Calculated properties

We ran r2SCAN on LaTa$_{2}$O$_{6}$ in C2/m and found that its ρ$_{calc}$ is 7.74 g/cm³, its energy above the convex hull of competing phases is 87 meV per atom, its cohesive energy E$_{c}$ is 7.34 eV per atom and its density of states at the Fermi energy is 0.06 per eV per atom.
We ran r2SCAN on CuZn$_{2}$AlO$_{4}$ in Fmm2 (without spin polarization) and found that its ΔE$_{f}$ is -1.85 eV per atom.
When the (011) surface of HfAsS in Immm is calculated with r2SCAN+rVV10, the surface energy γ is 0.84 J m-2.
When ErTi$_{4}$N$_{6}$ in Cmcm is calculated with r2SCAN, the shear modulus of elasticity is 161 GPa and the elastic modulus is 396 GPa.
When the (011) surface of ThMoSn$_{2}$ in Pnma is calculated with r2SCAN+rVV10, the work function φ is 3.51 eV.
We ran a fit to the RPA's screening (on r2SCAN's bands) on MgGa2S4 in Imma and found that its range-separation parameter μ is 1.28 Å⁻¹.
We ran r2SCAN on the (01$\bar{1}$2) surface of CaPtF$_{6}$ in R$\bar{3}$ and found that its IP is 8.15 eV.
When an interstitial P atom in MgCdZn$_{2}$Se$_{4}$ in I$\bar{4}$2m is calculated with the study of a defect in HSE06 (with r2SCAN+rVV10's lattice and size correction), the depth of the defect donor level from the conduction band edge (HSE06 hybrid functional) is 1.25 eV, the defect acceptor ionization energy E$_{A}$ − E$_{V}$ calculated with HSE06 is 1.64 eV and the HSE06 energy separation between the deepest defect level and the nearest band edge is 1.19 eV.